Computed values

crystal  system  theory  minimum adsorbate–surface C–Rh distance [Å]  maximum C-H bond length within the adsorbate [Å]
CH₃* on PF₃-precovered Rh(111), 3.0 PF₃ nm⁻²  surface cell area 1.01 nm²  rev-vdW-DF2  2.22  1.13